Computed values

arsenic dangling bond backed by one indium and two gallium atoms in the vicinity of the Al₂O₃/In₀.₅Ga₀.₅As(110) interface, 1.1 Å into the In0.5Ga0.5As from interface 2, the lower (110) face of In0.5Ga0.5As against Al2O3, total charge 0, reaction: As-H → bare As + H in a nearby bond / HISS + transition-state theory with a kT/h prefactor (remark: one path at one site in one model; the bonds that change differ from those named; the products have a lower arrangement; not checked against measurements) / log10 of the zero-point-corrected reverse rate per second (at 125 °C) 6.6 / log10 of the zero-point-corrected reverse rate per second (at 400 °C) 9.4
SiHCl₃ adsorbed on Ni-terminated δ-Ni₂Si(100) (axes b < a < c) precovered with 2.9 CH₂CHCH₂ per nm², surface cell area 1.05 nm² / rev-vdW-DF2 (remark: the layer rearranges into a higher form than its reference, and a lower one may exist; a pose with a barely broken bond is lower; an adsorbed state may be short-lived) / shortest bond from adsorbate Cl to surface Ni 2.30 Å / shortest bond from adsorbate Si to surface Ni 2.17 Å / shortest bond from adsorbate H to surface Ni 1.50 Å / longest Cl-Si bond length within the adsorbate 2.23 Å / Si-H bond length within the adsorbate 1.86 Å
non-crystalline In-Ga oxide of metal composition In:Ga = 1:5, metal with the most spin at an O vacancy (charge +1) / LAK on r2SCAN geometries (remark: not checked against measurements; a learned potential made the glass; the isotropic part lacks core polarization; such forms are almost never the stable ones; some sites may ionize in a larger cell; some sites aren't minima in HSE06) / isotropic ⁶⁹Ga hyperfine coupling (mean over 22 sites where that is Ga) 2108 MHz / isotropic ⁶⁹Ga hyperfine coupling (lowest of 22 sites where that is Ga) 1114 MHz / isotropic ⁶⁹Ga hyperfine coupling (highest of 22 sites where that is Ga) 4158 MHz / scatter (1σ) of the isotropic ⁶⁹Ga hyperfine coupling (over 22 sites where that is Ga) 860 MHz / isotropic ⁶⁹Ga hyperfine coupling (mean over the 19 sites where it's bonded to 3 O) 2181 MHz
α-AlF₃(011̄2), 5c site, ligand transfer F* + Sn(acac)2 → acac* + SnF(acac), which hands acac to a top Al atom (originally bonded to 5 F), 1.92 nm² surface cell / ωB97M-V//r2SCAN+rVV10 (remark: r2SCAN+rVV10 missed its lab check on barriers; a higher saddle may lie on the way; a lower path may exist; a more strongly bound state lies off this path; the saddle covers only a later part of the step; the saddle may be that of another motion) / overall barrier (largest rise from any state to a later one, desorption included) 1.10 eV
non-crystalline In-Zn oxide of metal composition In:Zn = 1:3, In atom (bonded to 4 O; 3.95 Å from the defect) at interstitial H (charge -1; as H on metal; nearest metals Zn at 1.6 Å, Zn at 1.9 Å, In at 2.2 Å, Zn at 3.0 Å and Zn at 3.1 Å) / r²SCAN (remark: not checked against measurements; a learned potential made the glass; usually not the lowest form at this charge; without the cell's charged background, about 0.2 eV higher per unit of positive charge; with the core hole its sign may differ) / initial-state In 1s binding-energy shift (relative to its element's mean in the defect-free film) 0.14 eV / initial-state In 1s binding-energy shift (relative to the same atom without the defect) -0.07 eV
HfC (Fm3̄m, #225), Ge diffusion via vacancies, occupying the C lattice site, associated with a missing C atom / r²SCAN / Bader charge of Ge (at the transition state) -0.81 e / magnetic moment of Ge (at the transition state) 0 μB / relaxation volume (at the transition state) 21.1 Å³ / shortest Ge-C distance (at the transition state) 1.94 Å / shortest Ge-Hf distance (at the transition state) 2.50 Å
4H-SiC, complex of a vanadium-for-Si substitution and a C vacancy, 4H polytype, charge 0, spin 1/2, on the hexagonal site of C and the hexagonal site of Si, about Cs symmetry, nucleus: C with 3 Si at 1.86 to 1.89 Å and 1 V at 2.05 Å, 2.05 Å from the atom with the most spin / r2SCAN on HSE06 geometries (remark: in a test radical the isotropic part was over 25% off the all-electron value) / isotropic ¹³C hyperfine coupling a -15.4 MHz / axial ¹³C hyperfine coupling b (A∥ = a + 2b) -0.45 MHz
Sn_Ti substitutional defect at the (113) twin boundary in C54-type TiSi₂, substituting on the most open Ti site, one solute atom per 0.72 nm², with a the shortest axis and c the longest / r²SCAN (remark: not checked against measurements) / segregation energy from a substitutional site in bulk TiSi2 (negative if bound) -1.21 eV